{"formula": "GdAuIn", "sg": "P-62m, No. 189", "case": "strained +4.5% in shear between [11-20] and [0001]", "xc": "PBEsol", "net moment [μB per atom]": 2.37}
{"formula": "CoAu2Cu", "sg": "C2/m, No. 12", "case": "(100) biaxial strain, ε = -1%", "xc": "revPBE", "net moment [μB per atom]": 0.43}
{"formula": "BiMnMoO6", "sg": "C2, No. 5", "xc": "r²SCAN", "net moment [μB per atom]": 0.44}
{"formula": "CoFe", "sg": "Pm-3m, No. 221", "xc": "r²SCAN", "net moment [μB per atom]": 2.41, "lab value": "saturation moment per atom = 2.35 μB (CuZn type, 0 K, ordered state)"}
{"formula": "VHfS4", "sg": "P2/m, No. 10", "xc": "PBE", "net moment [μB per atom]": 0.17}
{"formula": "Na4Mn7CoO16", "sg": "P2/m", "xc": "r²SCAN", "net moment [μB per atom]": 0.93}
{"formula": "MnFeNi6", "sg": "Fm-3m, No. 225", "case": "(001) biaxial strain, ε = -2.25%", "xc": "r²SCAN", "net moment [μB per atom]": 1.33}
{"formula": "Co3PtPd8Ni4", "sg": "R3m, No. 160", "xc": "r²SCAN", "net moment [μB per atom]": 0.71}